Fe5Pt4Pd [P4/mmm, No. 123] by PET-OMat-S (machine-learned potential) => ΔEf -0.20 eV atom⁻¹
AgAuCu4Ga2Te8 [Imm2] by MACE-MPA-0 (machine-learned potential) => ΔEf -0.18 eV atom⁻¹
ordered CaIrGa0.5Al0.5 [C2/c, No. 15] by DFT (r2SCAN) => ΔEf -0.67 eV atom⁻¹
La6IrRhO14 [C2/m, No. 12] by BLYP (remark: doubtful: it includes the strain energy of another functional's geometry) => ΔEf -2.85 eV atom⁻¹